Calculations on Li_i diffusion in c-diindium trioxide (path: the lowest for long-range travel, charge +1) with PBEsol (remark: not checked against measurements) yield a lowest eigenvalue of the saddle-point elastic dipole tensor relative to the orientation-averaged ground state (positive for lattice expansion) of -4.4 eV, an intermediate principal component of the activation elastic dipole, saddle point minus orientation-averaged ground state (positive if it expands the crystal) of 0.9 eV and a highest principal value of the activation elastic dipole tensor (saddle point minus orientation-averaged ground state, positive for expansion) of 2.2 eV.

With r²SCAN, we obtain for Au_i diffusion in cubic diamond (carbon) (path: the lowest for long-range travel, charge +1) (remark: this method missed its lab check) a lowest eigenvalue of the saddle-point elastic dipole tensor relative to the orientation-averaged ground state (positive for lattice expansion) of -29.3 eV, an intermediate principal component of the activation elastic dipole, saddle point minus orientation-averaged ground state (positive if it expands the crystal) of 11.3 eV and a highest principal value of the activation elastic dipole tensor (saddle point minus orientation-averaged ground state, positive for expansion) of 23.8 eV.